Simulation summary

crystal	system	theory	remark	surface formation energy (mean of both faces, relative to the crystal and free H2O at 0 K) [J/m²]	adsorption energy per H₂O relative to the bare film (negative if favorable) [eV]
antipolar o-ZrO₂ (010) film (Pbca, freestanding, 6 cation layers thick)	top and bottom surfaces each with 2 H₂O added per 51 Å², Miller indices of the 10.1 × 5.3 × 5.1 Å cell	PBEsol on r²SCAN+rVV10 geometries	the same calculation in r2SCAN+rVV10 missed its lab check	0.4	-1.935